## monoclinic HfO2 (P21/c), In on Hf's site next to Nb on Hf's site, net spin 0 μB at charge 0 and 1 μB at charge -1
HSE06 hybrid DFT results
remark: such values missed their lab check
ΔE_rel at q = 0, initial geometry q = -1: 0.92 eV
Huang–Rhys factor on the q = 0 potential energy surface, starting from the q = -1 structure: 15
effective vibrational energy ħΩ of the charge 0 state along the 0/-1 configuration coordinate: 56 meV
ΔE_rel at q = -1, initial geometry q = 0: 0.93 eV
Huang–Rhys factor on the q = -1 potential energy surface, starting from the q = 0 structure: 15
effective vibrational energy ħΩ of the charge -1 state along the 0/-1 configuration coordinate: 55 meV

## SiO2(101) (α-cristobalite, OSiMe3: 2.4 nm⁻², OH: 2.4 nm⁻²), O atom (in O2S; bonded to S) of reacted SO2 (turned into CH3O2S (with CH3 from the slab, on Si)), adsorption density 0.61 nm⁻²
r2SCAN ΔSCF on r2SCAN+rVV10 geometries results
remark: not checked against measurements; one of several forms of this termination; other products may be lower
chemical shift ΔE_b of the oxygen 1s binding energy relative to oxygen bonded to sulfur in SO2 vapour: -3.82 eV
initial-state contribution to the O 1s core-level shift relative to O bonded to S in gas-phase SO2: -2.60 eV
core-hole screening part of the O 1s CLS relative to O bonded to S in an isolated SO2 molecule: -1.22 eV